Computed values

Cd2Zn3O5 in Cm (+1.2% uniaxial strain along [100]) was studied in PET-MAD-S 1.6 (machine-learned potential), where its lowest Γ-point phonon frequency excluding acoustic modes (imaginary reported as negative) equals 59.23 cm^-1.

trigonal GaAl$_{2}$NP$_{2}$ in P3m1 ((0001) in-plane biaxial strain of +1%) was studied in HSE06 hybrid DFT, where its atomic volume equals 17.1 A^3/atom.

Within r2SCAN+SOC, rhombohedral InGa$_{4}$As$_{2}$P$_{3}$ in R3m is found to have an atomic volume of 22.3 A^3/atom.

PCl3 in P-1 was studied in r2SCAN+D3(BJ) (remark: without LO-TO splitting), where its highest phonon wavenumber at q = 0 (without LO–TO splitting) equals 502 cm^-1.